First-principles data

[rev-vdW-DF2] YSe3 (space group Cmcm, orthorhombic): net magnetic moment μ = 0.00 μB per atom
[DFT-r2SCAN] Sc2BiTe (space group P6_3/mmc, hexagonal): net magnetic moment μ = 0.00 μB per atom